Calculated properties

InGaZnO₄ (amorphous, low density, 5.24 g/cm³), O atom (neighbours Zn at 1.97 Å (which has 4 O), Zn at 1.99 Å (4 O), In at 2.15 Å (4 O), In at 2.20 Å (6 O); 2.56 Å from the defect) at an O vacancy holding one H (charge +1; as H on metal; the missing O was bonded to 2 In and 1 Zn; nearest metals In at 2.0 Å, In at 2.1 Å, Zn at 2.2 Å, Zn at 3.1 Å and Ga at 3.2 Å) | r2SCAN (remark: such values missed their lab check; a learned potential made the glass) | C_Q(¹⁷O): 1.95 MHz | electric-field-gradient (EFG) asymmetry η: 0.76